| Compound | Space group | Case | Theory | Remark | Result |
|---|---|---|---|---|---|
| ordered AlSe0.5S0.5 | R3m | - | GW (G0W0 from PBE) | - | calculated Eg 2.19 eV |
| NaCl-type ZrAs | - | - | GGA-PBE | without LO-TO splitting | ω_max(Γ) 227 cm^-1 |
| magnesium lead fluoride (MgPbF4) | Pmn21 | - | HSE06@PBE | - | calculated Eg (direct) 5.984 eV |
| MnCoPd6 | P4/mmm | - | LDA | - | magnetization M 0.95 Bohr magnetons per atom |
| Ge2SiC | P3m1 | under 8 GPa pressure | GFN1-xTB (tight binding) | - | density of states within about 0.2 eV of the Fermi energy 0.482 states/eV per atom |
| RuZrPbSrO6 | I-4 | - | MACE-MPA-0 (machine-learned potential) | - | volume 13.6 Å³/atom |
| cubic perovskite SnPbO3 | - | - | GGA-PBE | without LO-TO splitting | ω_max(Γ) 636 cm^-1 |
| B2NP | R3m | - | GGA-PBE | - | E_form -0.26 eV atom⁻¹ |